Computed values

1. rhombohedral YNi2CuGa4(11-20) slab (R-3m, no. 166), 6.1 Å slab: DFT-r2SCAN nearest-neighbor distance averaged over all atoms 2.467 angstrom, film thickness (nucleus to nucleus) 4.406 angstrom, minimum nearest-neighbour distance 2.370 angstrom
2. monoclinic Cu4TiSiSe2Te4 (Cm, no. 8): DFT (LDA) (remark: doubtful: it includes the strain energy of another functional's geometry) E_f -0.06 eV atom⁻¹
3. tetragonal CaMgAu2 (P4/mmm, no. 123): PET-OMAD-S (machine-learned potential) Voigt–Reuss–Hill shear modulus 24.78 GPa, isotropic Young's modulus in the Voigt–Reuss–Hill (VRH) scheme 66.04 GPa, second-order elastic constant C11 78.16 GPa, second-order elastic constant C12 57.65 GPa, second-order elastic constant C13 55.64 GPa, second-order elastic constant C33 100.7 GPa
4. tetragonal MgMo2Si2 (P4/mbm, no. 127): DFT-HSE06 D(E) averaged from about 0.4 eV below to about 0.4 eV above E_F 0.081 states/eV per atom
5. monoclinic BaAu4As2(100) slab (C2/m, no. 12), 12.0 Å slab: rVV10 D(E) averaged from about 0.2 eV below to about 0.2 eV above E_F 0.261 states/eV per atom
6. Sc4ZnS2 (P21/m), P substituting for S, 1 in 8: DFT-PBEsol D(E) averaged from about 0.4 eV below to about 0.4 eV above E_F 0.659 states/eV per atom
7. trigonal Na2Nb2Se3S (P3m1, no. 156), neutral S vacancy, 32-atom supercell, referenced to the pure elements: rev-vdW-DF2 (remark: doubtful: it includes the strain energy of another functional's geometry) ΔE_f 4.33 eV
8. Na3BrI2 (Immm), neutral Na vacancy (site 2 of 2), 30-atom cell: M11 (remark: doubtful) net spin magnetisation per cell 1 μ_B